First-principles data

diamond cubic Si, substitutional Ga atom neighboring an interstitial C atom, charge 0, spin 1/2, about C2v symmetry, nucleus: Si with 4 Si at 2.33 to 2.36 Å, 3.23 Å from the atom with the most spin, mean of 4 alike; DD-PBE0 on HSE06 geometries; N↑ − N↓ in the atom's Voronoi cell 0.034 electrons
zinc-blende SiGe, interstitial F atom, an ordered alloy, charge 0, spin 1/2, about Cs symmetry, nucleus: Si with 4 Ge at 2.40 to 2.41 Å, 5.99 Å from the atom with the most spin, mean of 6 alike; PBEsol on HSE06 geometries (remark: this charge is never the stable one); N↑ − N↓ in the atom's Voronoi cell 0.009 electrons
β-Si₃N₄, Fe at the Si position, charge -2, spin 2, about Cs symmetry, nucleus: Si with 4 N at 1.65 to 1.75 Å, 2.99 Å from the atom with the most spin; r2SCAN on HSE06 geometries; N↑ − N↓ in the atom's Voronoi cell 0.009 electrons
wurtzite GaN in #186, gallium–nitrogen divacancy, charge +2, spin 1, about Cs symmetry, nucleus: Ga with 4 N at 1.93 to 1.94 Å, 1.93 Å from the atom with the most spin, mean of 2 alike; PBEsol on HSE06 geometries; N↑ − N↓ in the atom's Voronoi cell 0.003 electrons
monoclinic HfO2 in P21/c, interstitial Ru, charge +2, spin 1, about Ci symmetry, nucleus: Hf with 7 O at 2.02 to 2.29 Å, 4.73 Å from the atom with the most spin, mean of 2 alike; r2SCAN on HSE06 geometries (remark: the ground state is unsure); N↑ − N↓ in the atom's Voronoi cell 0.006 electrons
4H-SiC in #186, interstitial O atom, 4H polytype, charge +1, spin 1/2, about Cs symmetry, nucleus: Si with 4 C at 1.81 to 1.87 Å, 1.81 Å from the atom with the most spin, mean of 2 alike; DD-PBE0 on HSE06 geometries; N↑ − N↓ in the atom's Voronoi cell 0.008 electrons
tetragonal rutile SnO₂, Fe at the Sn position, charge +1, spin 3/2, about D2h symmetry, nucleus: Fe with 6 O at 1.90 to 1.93 Å, part of the defect and with the most spin; PBEsol on HSE06 geometries (remark: the ground state is unsure); N↑ − N↓ in the atom's Voronoi cell 2.381 electrons
low quartz (SiO₂), interstitial C atom, charge -1, spin 1/2, about C1 symmetry, nucleus: Si with 3 O at 1.62 to 1.63 Å and 1 C at 1.81 Å, 1.81 Å from the atom with the most spin, mean of 2 alike; PBEsol on HSE06 geometries; N↑ − N↓ in the atom's Voronoi cell 0.038 electrons
cubic GaAs, Ga-site vacancy, charge 0, spin 3/2, about C3v symmetry, nucleus: As with 3 Ga at 2.46 Å, with the most spin; DD-PBE0 on HSE06 geometries; N↑ − N↓ in the atom's Voronoi cell 0.518 electrons
hafnon (HfSiO₄), oxygen divacancy, charge -3, spin 1/2, about C1 symmetry, nucleus: Hf with 6 O at 2.11 to 2.68 Å and 1 Hf at 3.06 Å, 3.06 Å from the atom with the most spin; HSE; N↑ − N↓ in the atom's Voronoi cell 0.207 electrons; l = 0 projected spin population in the atom's PAW sphere 0.004 electrons; site-projected net spin of p character (PAW sphere) 0.005 electrons; d contribution to the site's PAW-sphere spin magnetisation 0.143 electrons
alpha-Al₂O₃ in #167, C at the Al position neighboring an Al-site vacancy, charge -1, spin 1/2, about C1 symmetry, nucleus: C with 3 O at 1.28 to 1.29 Å, part of the defect, 2.88 Å from the atom with the most spin; r2SCAN on HSE06 geometries; N↑ − N↓ in the atom's Voronoi cell -0.001 electrons
Si2N2O in Cmc21, Fe on Si's site, charge -2, spin 2, about C1 symmetry, nucleus: Si with 1 O at 1.65 Å and 3 N at 1.65 to 1.75 Å, 3.06 Å from the atom with the most spin; DD-PBE0 on HSE06 geometries; N↑ − N↓ in the atom's Voronoi cell 0.008 electrons
diamond-cubic Ge in #227, vacancy, at the measured lattice, charge -3, spin 1/2, about C1 symmetry, nucleus: Ge with 4 Ge at 2.45 to 2.48 Å, 7.53 Å from the atom with the most spin; HSE (remark: probably depends on the cell's size; sensitive to the k-mesh); N↑ − N↓ in the atom's Voronoi cell 0.032 electrons; l = 0 projected spin population in the atom's PAW sphere 0.003 electrons; site-projected net spin of p character (PAW sphere) 0.017 electrons; d contribution to the site's PAW-sphere spin magnetisation 0.001 electrons
HfZrO₄ in #7, Al at the Zr position, polar orthorhombic phase, Hf and Zr in alternate (001) planes, charge +1, spin 1, about C1 symmetry, nucleus: Hf with 7 O at 2.09 to 2.21 Å, 2.17 Å from the atom with the most spin; DD-PBE0 on HSE06 geometries (remark: a lower, rearranged state exists); N↑ − N↓ in the atom's Voronoi cell -0.012 electrons